Computed values

| Formula | Symmetry | Theory | Result |
|---|---|---|---|
| Ba2CaFeV2F14 | C2/c | r²SCAN+U | quadrupole coupling size (Ca) 2.65 MHz; highest NQR line (Ca) 0.506 MHz; field gradient Vzz (Fe) 13.7 ×10²¹ V/m²; field gradient's asymmetry (Fe) 0.41; field gradient Vzz (V) 7.71 ×10²¹ V/m²; field gradient's asymmetry (V) 0.57 |
| Ta2ZrN | P4/nmm, no. 129 | r2SCAN | quadrupole coupling size (N) 1.09 MHz; highest NQR line (N) 0.815 MHz |
| Mn3VHf2 | R-3m, no. 166 | r2SCAN | quadrupole coupling size (V) 1.19 MHz; highest NQR line (V) 0.255 MHz; field gradient Vzz (Mn) -3.17 ×10²¹ V/m²; field gradient's asymmetry (Mn) 0.66; quadrupole coupling size (Mn) 25.3 MHz; highest NQR line (Mn) 7.08 MHz |
| UOICl | R3m, no. 160 | r²SCAN+rVV10 | quadrupole coupling size (I) 243 MHz; highest NQR line (I) 72.0 MHz; field gradient Vzz (Cl) 3.01 ×10²¹ V/m²; field gradient's asymmetry (Cl) 0.14; quadrupole coupling size (Cl) 5.95 MHz; highest NQR line (Cl) 2.98 MHz |
| GaMg6Ge2 | Immm, no. 71 | r2SCAN | quadrupole coupling size (Ge) 5.86 MHz; highest NQR line (Ge) 0.946 MHz |
| V2ThSrO8 | I-4m2, no. 119 | r2SCAN | quadrupole coupling size (Th) 563 MHz; highest NQR line (Th) 169 MHz |
| C24H20Cl2O2 | P-1, no. 2 | r²SCAN+rVV10 | quadrupole coupling size (Cl) 68.5 MHz; highest NQR line (Cl) 34.4 MHz |
| Ba2CaPd9 | R-3m | r2SCAN | quadrupole coupling size (Ca) 3.18 MHz; highest NQR line (Ca) 0.681 MHz |
| CoSCl | Pmmn, no. 59 | r²SCAN+rVV10 | quadrupole coupling size (S) 6.25 MHz; highest NQR line (S) 3.15 MHz; field gradient Vzz (Cl) -15.2 ×10²¹ V/m²; field gradient's asymmetry (Cl) 0.09; quadrupole coupling size (Cl) 30.0 MHz; highest NQR line (Cl) 15.0 MHz |
| PtV3Hf2 | R-3m, no. 166 | r2SCAN | quadrupole coupling size (V) 2.51 MHz; highest NQR line (V) 0.528 MHz |
| VMo4Al | C2/m | r2SCAN | quadrupole coupling size (Al) 2.82 MHz; highest NQR line (Al) 0.802 MHz |
| AlGa2Au4Ca | R-3m, no. 166 | r2SCAN | quadrupole coupling size (Ga) 44.3 MHz; highest NQR line (Ga) 22.2 MHz; field gradient Vzz (Al) 0.82 ×10²¹ V/m²; field gradient's asymmetry (Al) 0.00; quadrupole coupling size (Al) 2.91 MHz; highest NQR line (Al) 0.872 MHz |
| Ir2Ca2Ge2C | C2/m, no. 12 | r2SCAN | quadrupole coupling size (Ge) 47.1 MHz; highest NQR line (Ge) 7.85 MHz; field gradient Vzz (C) -4.20 ×10²¹ V/m²; field gradient's asymmetry (C) 0.32 |
| C16H15NOS | P1, no. 1 | r²SCAN+rVV10 | quadrupole coupling size (N) 5.59 MHz; highest NQR line (N) 4.21 MHz; field gradient Vzz (S) 16.5 ×10²¹ V/m²; field gradient's asymmetry (S) 0.62; quadrupole coupling size (S) 27.8 MHz; highest NQR line (S) 14.8 MHz |
| Bi2Co2TaSc | Pmn21, no. 31 | r2SCAN | quadrupole coupling size (Ta) 241 MHz; highest NQR line (Ta) 50.5 MHz |
| PdTiHf | P4/nmm, no. 129 | r2SCAN | quadrupole coupling size (Ti) 11.5 MHz; highest NQR line (Ti) 2.47 MHz; field gradient Vzz (Pd) -6.78 ×10²¹ V/m²; field gradient's asymmetry (Pd) 0.00; quadrupole coupling size (Pd) 108 MHz; highest NQR line (Pd) 32.5 MHz |
| MnMoSc2 | P4mm, no. 99 | r2SCAN | quadrupole coupling size (Mn) 7.81 MHz; highest NQR line (Mn) 2.34 MHz |
| Mn4B2S6O25 | P-3, no. 147 | r²SCAN+U | quadrupole coupling size (S) 4.14 MHz; highest NQR line (S) 2.17 MHz |
| U2KCsO7 | P4/mmm, no. 123 | r2SCAN | quadrupole coupling size (K) 0.806 MHz; highest NQR line (K) 0.403 MHz; field gradient Vzz (U) 30.8 ×10²¹ V/m²; field gradient's asymmetry (U) 0.00 |
| Ba2Zn2Bi2O | P63/mmc | r²SCAN+rVV10 | quadrupole coupling size (Bi) 442 MHz; highest NQR line (Bi) 73.7 MHz; field gradient Vzz (O) 9.49 ×10²¹ V/m²; field gradient's asymmetry (O) 0.00; quadrupole coupling size (O) 5.87 MHz; highest NQR line (O) 1.76 MHz |
| Al2RuMn | P4/mmm, no. 123 | r2SCAN | quadrupole coupling size (Ru) 52.9 MHz; highest NQR line (Ru) 15.3 MHz; field gradient Vzz (Al) -0.11 ×10²¹ V/m²; field gradient's asymmetry (Al) 0.93; quadrupole coupling size (Al) 0.375 MHz; highest NQR line (Al) 0.100 MHz |
| InZr2HfC | P4/mmm, no. 123 | r2SCAN | quadrupole coupling size (Zr) 96.4 MHz; highest NQR line (Zr) 28.9 MHz; field gradient Vzz (In) -1.38 ×10²¹ V/m²; field gradient's asymmetry (In) 0.00; quadrupole coupling size (In) 25.8 MHz; highest NQR line (In) 4.30 MHz |
| ZnBaF4 | Pnma, no. 62 | r2SCAN | quadrupole coupling size (Zn) 12.2 MHz; highest NQR line (Zn) 3.27 MHz |
| MgCoSn | Pnma | r2SCAN | quadrupole coupling size (Co) 23.5 MHz; highest NQR line (Co) 4.98 MHz; field gradient Vzz (Sn) 20.1 ×10²¹ V/m²; field gradient's asymmetry (Sn) 0.59 |
| Al2GaNb | I-4m2, no. 119 | r2SCAN | quadrupole coupling size (Ga) 8.30 MHz; highest NQR line (Ga) 4.15 MHz |
| CaAuGaAl2 | I4mm | r2SCAN | quadrupole coupling size (Ga) 7.79 MHz; highest NQR line (Ga) 3.89 MHz; field gradient Vzz (Al) -0.93 ×10²¹ V/m²; field gradient's asymmetry (Al) 0.04; quadrupole coupling size (Al) 3.31 MHz; highest NQR line (Al) 0.994 MHz |
| SrPd2Bi | R-3m | r²SCAN+rVV10 | quadrupole coupling size (Pd) 137 MHz; highest NQR line (Pd) 41.1 MHz; field gradient Vzz (Bi) -2.15 ×10²¹ V/m²; field gradient's asymmetry (Bi) 0.00; quadrupole coupling size (Bi) 21.9 MHz; highest NQR line (Bi) 3.65 MHz |
| ScCuCsTe3 | P21/m, no. 11 | r²SCAN+rVV10 | quadrupole coupling size (Cu) 15.2 MHz; highest NQR line (Cu) 8.22 MHz; field gradient Vzz (Sc) -1.30 ×10²¹ V/m²; field gradient's asymmetry (Sc) 0.42; quadrupole coupling size (Sc) 6.89 MHz; highest NQR line (Sc) 1.45 MHz |
| SnMnNiSe3 | P21/m, no. 11 | r²SCAN+rVV10 | quadrupole coupling size (Mn) 10.3 MHz; highest NQR line (Mn) 2.78 MHz; field gradient Vzz (Sn) -18.6 ×10²¹ V/m²; field gradient's asymmetry (Sn) 0.02 |
| NaBaNdGe3O9 | P212121 | r2SCAN | quadrupole coupling size (Ba) 65.5 MHz; highest NQR line (Ba) 34.9 MHz |
| Ti2MoNi9 | P4/mmm | r2SCAN | quadrupole coupling size (Mo) 1.16 MHz; highest NQR line (Mo) 0.348 MHz |
| VLiRb2O4 | Cmc21, no. 36 | r2SCAN | quadrupole coupling size (V) 3.21 MHz; highest NQR line (V) 0.681 MHz |